First-principles data

formula	space group	theory	remark	result
PtCuZn	I4mm	r2SCAN-L	-	computed VBM–CBM gap 0.00 eV
HfNb₂	Cmcm	PET-MAD-S 1.6 (machine-learned potential)	without LO-TO splitting	highest Γ-point phonon frequency 199 cm⁻¹
HNaTeZn	R-3m	optB86b-vdW	-	ΔE_f -0.44 eV/atom
CdSn2ZnTe4	C2/m	PBEsol	without LO-TO splitting	highest Γ-point phonon frequency 133 cm⁻¹